* orthorhombic ruthenium diboride, -0.8% uniaxial strain along [100]: PET-MAD-S 1.6 (machine-learned potential) lowest optical phonon at the zone centre (negative if imaginary) 135.1 cm⁻¹
* NbZn in P4/mmm: PET-MAD-S 1.6 (machine-learned potential) lowest optical phonon at the zone centre (negative if imaginary) 168.7 cm⁻¹
* LaLuAl<sub>2</sub>O<sub>6</sub> in I-42m: PBEsol lowest optical phonon at the zone centre (negative if imaginary) -151.0 cm⁻¹
* ordered Cd<sub>2</sub>In<sub>0.5</sub>Ga<sub>0.5</sub>O<sub>3</sub> in P2/m: MACE-MPA-0 (machine-learned potential) lowest optical phonon at the zone centre (negative if imaginary) -194.2 cm⁻¹
* RbCd<sub>2</sub>AsSe in I-4m2: PET-OMAD-S+D3(BJ) (machine-learned potential) lowest optical phonon at the zone centre (negative if imaginary) -30.82 cm⁻¹
* ScYN<sub>2</sub> in P4/mmm: PBEsol lowest optical phonon at the zone centre (negative if imaginary) -135.8 cm⁻¹
* cadmium iodide, sheet, +2% biaxial strain in its plane: PBEsol lowest optical phonon at the zone centre (negative if imaginary) 51.03 cm⁻¹
* KYTi<sub>2</sub>O<sub>6</sub> in Amm2: MACE-MPA-0+D3(BJ) (machine-learned potential) lowest optical phonon at the zone centre (negative if imaginary) -63.34 cm⁻¹
* MgCdCoO3 in P3m1: MACE-MPA-0 (machine-learned potential) lowest optical phonon at the zone centre (negative if imaginary) 31.00 cm⁻¹
* Co<sub>3</sub>PtNi<sub>3</sub> in R3m: EAM (force field) lowest optical phonon at the zone centre (negative if imaginary) 45.92 cm⁻¹
* Zr<sub>3</sub>N in R-3c: PET-OMAD-S (machine-learned potential) lowest optical phonon at the zone centre (negative if imaginary) 110.9 cm⁻¹
* tetragonal zirconium oxysulfide, -3% uniaxial strain along [110], other dimensions held: PBEsol lowest optical phonon at the zone centre (negative if imaginary) 173.0 cm⁻¹
* ThSb2 in P4/nmm, -0.75% biaxial strain in the (110) plane: PBEsol lowest optical phonon at the zone centre (negative if imaginary) 48.51 cm⁻¹
* Zn2TiSnO6 in C2/m: rigid-ion Morse (force field) lowest optical phonon at the zone centre (negative if imaginary) 106.9 cm⁻¹
* RuPt in P4/mmm, +0.8% biaxial strain in the (001) plane: PET-OMAD-S (machine-learned potential) lowest optical phonon at the zone centre (negative if imaginary) 161.1 cm⁻¹
* ordered GaTe<sub>0.5</sub>Se<sub>0.5</sub> in R3m, at 8 GPa: PBE+D3(BJ) lowest optical phonon at the zone centre (negative if imaginary) 50.42 cm⁻¹